Simulation summary

[r2SCAN+rVV10] Mo(110) slab, initially bare, with H surface coverage of 7.2 atoms per square nanometre, periodic surface cell, 0.84 nm² in area (remark: from a provisional projection): ICOHP_avg,before of retained Mo–Mo back bonds for surface Mo that ends up bonded to 2 added H = -2.27 eV, mean ICOHP of remaining molybdenum–molybdenum back bonds after the modification at surface Mo attached to 2 added H = -2.07 eV